First-principles data

Compound; Case; Method; Smallest H-Si-O angle [degrees]; Largest H-Si-O angle [degrees]; O-Si-O angle [degrees]
gaseous SiHMe(OEt)2; name: diethoxy(methyl)silane (DEMS); ωB97X-D3(BJ); 104; 110; 112